Simulation summary

Task: estimate the PET-OMat-S (machine-learned potential) result for Ta₂N (space group P3̄m1) (remark: without LO-TO splitting).
Answer: ω_max(Γ) 547 cm-1